orthorhombic LaPd₃Pt₂ intermetallic in Cmmm, (201)-oriented surface by LDA => surface formation energy 1.80 J/m²
triclinic Au₉Ge₂O₈(NO₃) in P1, (10-1)-oriented surface by r²SCAN => surface formation energy 0.34 J/m²
tetragonal CaCu₇P₈N₁₆ (114) in I-4 by r²SCAN => surface formation energy 0.60 J/m²
orthorhombic cesium iodide CsI₃ (011) in Pnma by r²SCAN+rVV10 => surface formation energy 0.19 J/m²